Simulation summary

| Compound | Symmetry | System | Method | Remark | Result |
|---|---|---|---|---|---|
| triclinic Pd5Ag2Au4 | No. 2 | - | DFT-r2SCAN | - | resistivity–mean free path product along the worst axis 16.8 ×10⁻¹⁶ Ω m² |
| TlMgRu2O8 | C2/m | - | DFT-HSE06 | - | calculated band gap in one spin channel 2.83 eV |
| monoclinic Ca3MgNi2 | No. 12 | - | r2SCAN+rVV10 | elastically unstable | elastic stiffness constant C11 40.0 GPa; elastic stiffness constant C12 12.9 GPa; elastic stiffness constant C13 19.0 GPa; elastic stiffness constant C22 56.6 GPa; elastic stiffness constant C23 21.8 GPa; elastic stiffness constant C33 56.4 GPa |
| CoP2 | Pnnm | - | DFT-r2SCAN | - | Bader partial charge averaged over Co sites 0.22 e; Bader partial charge averaged over P sites -0.11 e |
| tetragonal LaMgZnGa2 | No. 119 | - | DFT-r2SCAN | - | ε′(633 nm) 0.06; imaginary permittivity ε″ at 633 nm 22 |
| trigonal ordered MgIn1.75Al0.25 | No. 164 | - | DFT-r2SCAN | - | G-modulus 12.5 GPa; elastic modulus (E) 34.5 GPa; Poisson ratio 0.38; volumetric mass density 5.47 g/cc; inverse volume compressibility 45.3 GPa; A^U 0.91 |
| cubic V6GeSb | No. 200 | - | DFT-r2SCAN | - | V/N 14 Å3/atom |
| triclinic Gd3AuO6 | No. 2 | - | DFT-r2SCAN | - | B/G ratio 2.35; speed of sound (longitudinal) 5.03 km/s; shear wave velocity 2.62 km/s; average sound velocity 2.93 km/s; θ_D 361 K; minimum lattice thermal conductivity κ_min 0.98 W/m·K |
| Cu(NH3)2CO3 | P21/c | - | r2SCAN+rVV10 | - | E_f -0.7 eV atom⁻¹ |
| trigonal CaGaSn | No. 156 | - | DFT-r2SCAN | - | bare intraband plasma frequency ħω_p 3.90 eV; lowest of the three principal unscreened plasma energies 3.66 eV; first (lowest) plasmon energy 13.01 eV; interband absorption onset energy 0.64 eV; percentage of solar radiation absorbed by an opaque slab 52 %; visible transmittance T_vis at a film thickness of 10 nm 28 % |
| orthorhombic Hf2PdPt | No. 31 | - | DFT-r2SCAN | - | E_f -0.9 eV atom⁻¹ |
| orthorhombic ThPoS | No. 62 | - | DFT-HSE06 | - | calculated bandgap energy 0.6 eV |
| tetragonal LaAuO | No. 129 | - | r2SCAN shifted to the HSE06 gap | - | long-wavelength index of refraction 3.75; optical permittivity ε_opt 14.1; refractive index n (λ = 589 nm) 4.39; optical birefringence (λ → ∞) 0.937; birefringence value (Δn) at λ = 589 nm 0.024; direct optical absorption onset E_onset at 1 μm⁻¹ 0.89 eV |
| hexagonal Ti4GaC2As | No. 187 | - | DFT-r2SCAN | - | d_NN(Ti–C) 2.13 angstrom; d_NN(Ti–As) 2.62 angstrom; d_NN(Ti–Ga) 2.83 angstrom |
| C11H18N4O5SZn | P-1 | - | r2SCAN+rVV10 | - | E_f -0.4 eV atom⁻¹ |
| tetragonal CaLa2Pd4Sb3 | No. 115 | - | DFT-r2SCAN | - | interband imaginary permittivity ε″ at 3 eV 10; interband imaginary permittivity ε″ at 5 eV 7.2 |
| monoclinic Ca3USc2As6 | No. 12 | - | r2SCAN shifted to the HSE06 gap | - | long-wavelength index of refraction 3.49; optical permittivity ε_opt 12.2; refractive index n (λ = 589 nm) 4.69; optical birefringence (λ → ∞) 0.333; birefringence value (Δn) at λ = 589 nm 0.697; direct optical absorption onset E_onset at 1 μm⁻¹ 1.50 eV |
| tetragonal PdAl5 | No. 140 | - | DFT-r2SCAN | - | interband imaginary permittivity ε″ at 3 eV 22; interband imaginary permittivity ε″ at 5 eV 4.7 |
| hexagonal Ti6CrSn2 | No. 189 | Sn-119 Mossbauer data | DFT-r2SCAN | - | isomer shift (IS) at the Sn site relative to CaSnO3 or SnO2 1.74 mm/s; ΔE_Q(Sn) -1.67 mm/s; V_zz(Sn) 20.1 ×10²¹ V/m²; Sn-site field-gradient asymmetry parameter 0.03 |
| RbBiBeS3 | P21/m | - | DFT-HSE06 | - | calculated direct band gap 2.93 eV; calculated band gap in the presence of spin-orbit coupling 2.07 eV; calculated lowest direct bandgap including spin-orbit interaction 2.41 eV |
| orthorhombic Ba4Au3Ge | No. 25 | - | DFT-r2SCAN | - | Bader partial charge averaged over Ba sites 1.19 e; Bader partial charge averaged over Au sites -1.20 e; Bader partial charge averaged over Ge sites -1.16 e |
| tetragonal TiVMoMn | No. 99 | - | DFT-r2SCAN | - | E_f -0.1 eV atom⁻¹ |
| monoclinic NaEu(SO4)2 | No. 11 | - | DFT-r2SCAN | - | V/N 13 Å3/atom |
| DyOsB2 | Pnma | - | DFT-r2SCAN | - | G-modulus 137 GPa; elastic modulus (E) 341 GPa; Poisson ratio 0.24; volumetric mass density 12.6 g/cc; inverse volume compressibility 218 GPa; A^U 0.20 |
| Ba8Mg2Au | C2/m | - | DFT-r2SCAN | - | d_NN(Ba–Au) 3.33 angstrom; d_NN(Ba–Mg) 3.76 angstrom |
| příbramite (CuSbSe2) | Pnma | - | r2SCAN+rVV10 | - | hole eff. mass (a direction) 1.4 m₀; m_h* along b 1.5 m₀; m*_h,∥c 2.3 m₀ |
| orthorhombic Sc3Ag | No. 74 | - | DFT-r2SCAN | - | scandium 3d occupation number per atom 1.9; normalized first moment of the occupied Sc 3d projected density of states about E_F -1.07 eV; silver 4d occupation number per atom 9.7; normalized first moment of the occupied Ag 4d projected density of states about E_F -5.29 eV |
| cubic HfNi4Ru | No. 216 | - | DFT-r2SCAN | - | calculated bandgap energy 0.0 eV |
| orthorhombic La8ZnAl2 | No. 71 | - | DFT-r2SCAN | - | g(E_F) 1.08 per eV per atom |
| K4CePu3S8 | R-3m | - | r2SCAN+rVV10 | - | total magnetic moment per atom 1.0 μB/atom |
| tetragonal WCrIr2 | No. 139 | - | DFT-r2SCAN | - | V_zz(W) -3.01 ×10²¹ V/m²; W-site field-gradient asymmetry parameter 0.00; V_zz(Cr) 0.60 ×10²¹ V/m²; Cr-site field-gradient asymmetry parameter 0.00; magnitude of C_Q(Cr) 2.17 MHz; frequency of the uppermost Cr NQR line 1.09 MHz |
| cubic ScCo4Ru | No. 216 | - | r2SCAN with spin–orbit coupling | - | spin part of the magnetisation 1.23 T |